Computed values

| formula | case | method | remark | E_des of the etch product [eV] |
|---|---|---|---|---|
| clean (0001)-oriented α-Al₂O₃ slab | reaction AlCl3(THF)2* + 3 H* (on O) → Al vacancy holding 3 H + AlCl3(THF)2(g) at a top Al atom (originally bonded to 3 O), 1.37 nm² cell | rev-vdW-DF2//r2SCAN+rVV10 | not checked against measurements; a state may be metastable; crowded by its periodic images | 2.60 |